First-principles data

| formula | space group | case | functional | result |
|---|---|---|---|---|
| Co₇Hf₄Ge₆ | Im3̄m, no. 229 | +2.4% biaxial strain in the (110) plane, other dimensions held | DFT-PBEsol | energy difference ΔE with respect to the unstrained lattice 21.35 meV atom⁻¹; mean in-plane stress (negative in compression) 9.791 GPa |
| SnSSe | P6₃mc, no. 186 | +1.6% biaxial strain in the (0001) plane | PET-OMat-S+D3(BJ) (machine-learned potential) | energy difference ΔE with respect to the unstrained lattice 4.640 meV atom⁻¹; mean in-plane stress (negative in compression) 1.722 GPa |
| polarite (PdBi) | - | -1.6% biaxial strain in the (100) plane | SevenNet-l3i5 (machine-learned potential) | energy difference ΔE with respect to the unstrained lattice 1.799 meV atom⁻¹; mean in-plane stress (negative in compression) -0.802 GPa |
| SnVSe₄ | - | 2D sheet, +1.6% biaxial strain in its plane | SevenNet-0 (machine-learned potential) | energy difference ΔE with respect to the unstrained lattice 2.896 meV atom⁻¹; average in-plane stress σ2D (+ tensile, − compressive) 0.698 N/m |
| NdS | Fm-3m | +1.2% uniaxial strain along [001] | CHGNet 0.3.0 (machine-learned potential) | energy difference ΔE with respect to the unstrained lattice 1.414 meV atom⁻¹; tension-positive uniaxial stress 1.453 GPa |
| chalcopyrite CuInSe2 | I-42d | +0.8% biaxial strain in the (100) plane | PET-OMat-S (machine-learned potential) | energy difference ΔE with respect to the unstrained lattice 0.521 meV atom⁻¹; mean in-plane stress (negative in compression) 0.423 GPa |
| ZnAuLa₂ | P4/mmm, no. 123 | +0.8% biaxial strain in the (001) plane | PET-OMat-S (machine-learned potential) | energy difference ΔE with respect to the unstrained lattice 0.728 meV atom⁻¹; mean in-plane stress (negative in compression) 0.548 GPa |
| TaNb2N3 | Cm | +3% biaxial strain in the (001) plane, other dimensions held | DFT-PBE | energy difference ΔE with respect to the unstrained lattice 43.16 meV atom⁻¹; mean in-plane stress (negative in compression) 19.87 GPa |
| BiSb₃Se₃Te₃ | - | 2D sheet, +1% uniaxial strain in its plane, at right angles to a shortest lattice vector | MACE-MPA-0+D3(BJ) (machine-learned potential) | energy difference ΔE with respect to the unstrained lattice 0.399 meV atom⁻¹; σ2D (uniaxial, tensile positive) 0.423 N/m |
| ZnCd₃S₂Se₂ | Pm, no. 6 | +1.2% biaxial strain in the (001) plane | Stillinger-Weber (force field) | energy difference ΔE with respect to the unstrained lattice 2.913 meV atom⁻¹; mean in-plane stress (negative in compression) 1.535 GPa |
| In4Sb3P | P-43m | -1.5% uniaxial strain along [110] | DFT (LDA) | energy difference ΔE with respect to the unstrained lattice 1.321 meV atom⁻¹; tension-positive uniaxial stress -0.956 GPa |
| t-zirconia | - | +1.5% biaxial strain in the (110) plane | PET-OMAD-S (machine-learned potential) | energy difference ΔE with respect to the unstrained lattice 5.931 meV atom⁻¹; mean in-plane stress (negative in compression) 5.470 GPa |
| ordered Ge₀.₅Si₀.₅O₂ | P2₁, no. 4 | -1.5% biaxial strain in the (001) plane | DFT-r2SCAN | energy difference ΔE with respect to the unstrained lattice 1.133 meV atom⁻¹; mean in-plane stress (negative in compression) -0.864 GPa |
| Ga₅CuSe₈ | P4̄2m, no. 111 | -3.6% uniaxial strain along [110], other dimensions held | DFT (LDA) | energy difference ΔE with respect to the unstrained lattice 10.47 meV atom⁻¹; tension-positive uniaxial stress -4.308 GPa |
| WNb₂HfN₄ | Pmm2, no. 25 | +1.5% biaxial strain in the (001) plane | PET-MAD-S 1.6 (machine-learned potential) | energy difference ΔE with respect to the unstrained lattice 7.906 meV atom⁻¹; mean in-plane stress (negative in compression) 7.695 GPa |
| thallium bismuth selenide (TlBiSe₂) | R3̄m, no. 166 | -2.4% biaxial strain in the (0001) plane | DFT-PBEsol | energy difference ΔE with respect to the unstrained lattice 6.962 meV atom⁻¹; mean in-plane stress (negative in compression) -1.618 GPa |
| Ge2Si3 | R3m | +2% biaxial strain in the (0001) plane | PET-OMat-S (machine-learned potential) | energy difference ΔE with respect to the unstrained lattice 9.462 meV atom⁻¹; mean in-plane stress (negative in compression) 3.393 GPa |
| half-Heusler FeTaSb | - | -0.5% biaxial strain in the (001) plane | PET-OMat-S (machine-learned potential) | energy difference ΔE with respect to the unstrained lattice 1.029 meV atom⁻¹; mean in-plane stress (negative in compression) -1.855 GPa |
| A-type gadolinium oxide | - | +1.6% uniaxial strain along [0001] | SevenNet-0+D3(BJ) (machine-learned potential) | energy difference ΔE with respect to the unstrained lattice 1.259 meV atom⁻¹; tension-positive uniaxial stress 1.835 GPa |
| Ti₂Ag₅F₁₃ | C2/m, no. 12 | +0.5% biaxial strain in the (001) plane | PET-MAD-S 1.6 (machine-learned potential) | energy difference ΔE with respect to the unstrained lattice 0.165 meV atom⁻¹; mean in-plane stress (negative in compression) 0.392 GPa |
| boron arsenide (BAs) | P6₃/mmc, no. 194 | +1.5% biaxial strain in the (0001) plane | r²SCAN+rVV10 | energy difference ΔE with respect to the unstrained lattice 11.30 meV atom⁻¹; mean in-plane stress (negative in compression) 6.354 GPa |
| Ba2ZrTiO6 | Fm-3m | +0.5% uniaxial strain along [001] | PET-MAD-S 1.6 (machine-learned potential) | energy difference ΔE with respect to the unstrained lattice 0.288 meV atom⁻¹; tension-positive uniaxial stress 1.313 GPa |
| Ge₂Bi₂Te₅ | Cm, no. 8 | +1.6% biaxial strain in the (001) plane, other dimensions held | DFT (LDA) | energy difference ΔE with respect to the unstrained lattice 4.988 meV atom⁻¹; mean in-plane stress (negative in compression) 1.545 GPa |
| MgSnCSe | R3m | -2.4% uniaxial strain along [11-20] | DFT (LDA) | energy difference ΔE with respect to the unstrained lattice 2.629 meV atom⁻¹; tension-positive uniaxial stress -1.732 GPa |